crystal	space group	theory	density of states within about 0.4 eV of the Fermi level [states/eV per atom]
tetragonal Pt5Sn2	P4/mmm, no. 123	GAM	0.288